Computed values

[PBEsol] TaCoNi2Al4 [P4/mmm]: net moment = 0.11 μB/atom
[DD-r2SCANH] rhombohedral Ga₄B₃Sb₇ [R3]: calculated band gap = 1.02 eV
[r2SCAN-L] rhombohedral MnIn₂SnO₆ [R3], +3% (10-10) biaxial strain: net moment = 0.50 μB/atom
[r2SCAN] orthorhombic TiPd₃Si₅ [Imm2]: density = 5.776 g/cm³, mean distance to the nearest neighbour = 2.488 Å, lattice constant a = 4.086 Å, lattice constant b = 12.44 Å, lattice constant c = 5.741 Å, mean distance from the Ti site to its 10 nearest neighbours = 2.747 Å
[PBEsol+DMFT] rhombohedral NiCuO₆ [R-3], same cell size and shape as NiCuF₆: calculated band gap = 0.00 eV
[AM05] Ca6Sc2O [Fm-3m] (remark: doubtful: it includes the strain energy of another functional's geometry): energy of formation = -0.43 eV/atom
[HSE06] tetragonal ScAsS [P4/nmm] (remark: doubtful: it includes the strain energy of another functional's geometry): energy of formation = -1.49 eV/atom
[LDA] hexagonal MgLi₅ [P-62m] (remark: doubtful: it includes the strain energy of another functional's geometry): energy of formation = -0.03 eV/atom
[HSE06] In7P2As3Sb2 [R3m]: calculated band gap = 0.00 eV
[rMS-RPBEl] tetragonal MgAg₂ZrSe₄ [I-4], +2.4% (001) biaxial strain: calculated smallest direct gap = 2.175 eV
[rVV10] trigonal TaMoSSe₃ [P-3m1], pressure: 8 GPa: density of states within about 0.4 eV of the Fermi level = 0.366 states/eV per atom, shear modulus (Hill average) = 44.51 GPa, Young's modulus (Hill average) = 115.9 GPa, elastic constant C11 = 201.3 GPa, elastic constant C12 = 72.97 GPa, elastic constant C13 = 45.41 GPa
[PBEsol] rhombohedral Sr₂AsI [R-3m]: bulk modulus = 29 GPa